AgLi2Sb (space group F-43m)
functional: revTPSS
remark: doubtful: it includes the strain energy of another functional's geometry
formation energy from the elements: -0.45 eV per atom

ScSbSe2Te, sheet
functional: LDA+SOC
remark: doubtful
valence band maximum below the vacuum level: 4.64 eV

GaAlSc2N4 (space group P4/mmm), 1 + 1 superlattice
functional: DFT-PBE
average volume per atom: 10.5 A^3/atom

SrPdPt (space group Imma), 1 + 1 superlattice
functional: DFT-PBE
average volume per atom: 20.6 A^3/atom

Pd2GeSi (space group Pmc21)
functional: DFT-PBE
lattice parameter a: 3.496 angstrom
b-axis length: 6.280 angstrom
unit cell dimension c: 5.766 angstrom
crystal density: 8.226 g cm⁻³
average nearest-neighbor distance: 2.484 angstrom
mean interatomic distance between palladium and its 6 nearest neighbouring atoms: 2.568 angstrom

lead monoselenide (PbSe), sheet, two layers, turned 180°, Pb over a hollow
functional: DFT-r2SCAN
remark: doubtful
valence band maximum below the vacuum level: 6.33 eV

GaBP2O8 (space group P-4), 1 + 1 superlattice
functional: HSE06@PBE
theoretical VBM–CBM gap: 7.45 eV

PbSiSnGe (space group Pm), 2 + 2 superlattice
functional: TPSS
mean density of states in a window of roughly ±0.4 eV centred on EF: 0.190 states/eV per atom

Cd2TeSe (space group P3m1)
functional: Stillinger-Weber (force field)
average volume per atom: 30.7 A^3/atom

NbTaLi2O6 (space group R3), 1 + 1 superlattice
functional: DFT-PBEsol
directional harmonic mean hole mass ⟨1/mh*⟩⁻¹: 2.115 m_0

HfSeTe, sheet, two layers, turned 180°, Te over Te
functional: DFT (LDA)
mean density of states in a window of roughly ±0.2 eV centred on EF: 0.243 states/eV per atom

Ga2InAlSb4 (space group P3m1), 2 + 2 superlattice
functional: PET-OMat-S (machine-learned potential)
formation energy from the elements: -0.12 eV per atom

FeCo2CSn (space group P4/mmm)
functional: DFT-r2SCAN
net magnetic moment μ: 0.66 Bohr magnetons per atom

Ni3Co3RuFe (space group Pmm2), 2 + 2 superlattice
functional: DFT-PBE
mean density of states in a window of roughly ±0.4 eV centred on EF: 1.143 states/eV per atom
electron spin polarization in an energy window around EF: -27.83 %
highest spin magnetic moment among all atomic sites: 2.803 μ_B

CdZnHf (space group Imma), 1 + 1 superlattice
functional: DFT-PBE
remark: doubtful: it includes the strain energy of another functional's geometry
formation energy from the elements: 0.02 eV per atom

WVSeSTe2 (space group P3m1), 2 + 2 superlattice
functional: DFT (LDA)
net magnetic moment μ: 0.11 Bohr magnetons per atom

indium(II) selenide (InSe), sheet
functional: PBE+D3(BJ)
valence band maximum below the vacuum level: 6.00 eV

SnSTe, sheet, two layers, parallel, Te over Sn
functional: optB86b-vdW
remark: doubtful
work function φ: 5.70 eV

platinum(IV) selenide (PtSe2), sheet, two layers, parallel, Se over Pt
functional: r²SCAN+rVV10
adhesion energy between the two layers: 0.293 J m⁻²

NiMnCd2O4 (space group P3m1), 1 + 1 superlattice
functional: DFT (LDA)
remark: not the ground state
average volume per atom: 13.2 A^3/atom

BiSbSTe2, sheet
functional: r²SCAN+D4
remark: doubtful: it includes the strain energy of another functional's geometry
formation energy from the elements: -0.23 eV per atom

vanadium(IV) telluride (VTe2), sheet, two layers, turned 180°, Te over V
functional: DFT (LDA)
remark: doubtful
mean density of states in a window of roughly ±0.2 eV centred on EF: 0.566 states/eV per atom
electron spin polarization in an energy window around EF: -10.15 %

AlGaNAs (space group P3m1)
functional: DFT-PBE
mean density of states in a window of roughly ±0.4 eV centred on EF: 0.114 states/eV per atom

BiInSeTe2, sheet, two layers, turned 180°, Te over Se
functional: PBE+D3(BJ)
lattice parameter a: 4.221 angstrom
average nearest-neighbor distance: 2.959 angstrom
thickness excluding van der Waals radii: 16.84 angstrom
center-to-center interlayer distance: 9.906 angstrom

molybdenum(IV) telluride (MoTe2), sheet, two layers, parallel, Te over Te
functional: CHGNet 0.3.0+D3(BJ) (machine-learned potential)
adhesion energy between the two layers: 0.466 J m⁻²

Nb3TaC4 (space group Pmm2)
functional: DFT-PBE
formation energy from the elements: -0.53 eV per atom

Pd2PtNiSi4 (space group P-1), 2 + 2 superlattice
functional: DFT-PBE
theoretical VBM–CBM gap: 0.00 eV

K2TlInO2Se2 (space group Pmm2), 2 + 2 superlattice
functional: PBE+D3(BJ)
mean density of states in a window of roughly ±0.4 eV centred on EF: 0.203 states/eV per atom

RbCsO2 (space group Pmmn), 3 + 3 superlattice
functional: MACE-MPA-0+D3(BJ) (machine-learned potential)
average volume per atom: 24.8 A^3/atom

InScN2 (space group P3m1), 3 + 3 superlattice
functional: DFT-PBEsol
average volume per atom: 14.4 A^3/atom

Cu3PtNiIr (space group P3m1), 1 + 1 superlattice
functional: SevenNet-0 (machine-learned potential)
average volume per atom: 13.2 A^3/atom

stannic sulfide (SnS2), sheet, two layers, parallel, S over a deeper S
functional: PBE+D3(BJ)
lattice parameter a: 3.665 angstrom
average nearest-neighbor distance: 2.583 angstrom
thickness excluding van der Waals radii: 8.771 angstrom
center-to-center interlayer distance: 5.807 angstrom